Simulation summary

crystal; symmetry; case; theory; remark; result
Ca2Mg3Ir; P63/mmc; (10-10) surface, 5.1 Å film; GGA-PBEsol; -; surface formation energy 0.75 J/m²
Ti4N5(100) surface; I4/m; 6.6 Å film; r²SCAN; -; surface formation energy 1.66 J/m²
RhPS; P213; -; GGA-PBEsol; -; mean atomic volume 14.7 A^3/atom
Ga2CuRh4Y; P4/mmm; gallium-site tin (14-fold site), 1 in 8; HSE; -; electronic DOS in a window of about ±0.4 eV centered on the Fermi energy 0.287 states/eV per atom
MgCd6ZnSe8; P-42m; S substituting for Se (next to 3 Cd and 1 Mg), 1 in 16; r²SCAN; -; "calculated widest gap in the density of states around E_F 1.391 eV; calculated energy gap between occupied and unoccupied states 1.391 eV"
Mo3TiS6Se2; Pm; neutral titanium on the molybdenum site (site 3 of 3), 24-atom cell, from the pure elements; r2SCAN+D3(BJ); -; defect formation enthalpy ΔH_f -0.45 eV
Ti6C3O2; C2/m; -; HSE; -; electronic DOS in a window of about ±0.4 eV centered on the Fermi energy 0.276 states/eV per atom
PbCdSnTe3; Imm2; (100) surface, 6.6 Å film; HSE; doubtful: it includes the strain energy of another functional's geometry; surface formation energy 0.45 J/m²
Tl2O; R-3m; neutral thallium monovacancy (site 1 of 2), 24-atom cell, O-rich; rVV10; -; defect formation enthalpy ΔH_f 0.58 eV
Zn2Al3; P-3m1; Ga substituting for Al (next to 6 Al and 6 Zn), 1 in 21; LDA; -; electronic DOS in a window of about ±0.4 eV centered on the Fermi energy 0.346 states/eV per atom
ordered In0.25Ga0.75S; R3m; gallium-site zinc (site 1 of 3), 1 in 12; PBEsol+D3; doubtful: it includes the strain energy of another functional's geometry; ΔE_sub 0.86 eV
Mg2C3; Pnnm; Mn substituting for Mg, 1 in 16; r2SCAN+rVV10; -; "calculated widest gap in the density of states around E_F 1.407 eV; calculated energy gap between occupied and unoccupied states 1.407 eV"